First-principles data

formula  symmetry  theory  average DOS within approximately ±0.4 eV of the Fermi level [states/eV per atom]  near-EF spin polarization [%]  maximum local spin moment [μB]
ScVAu4  P4/mmm  DFT-HSE06  0.325  1.40  2.489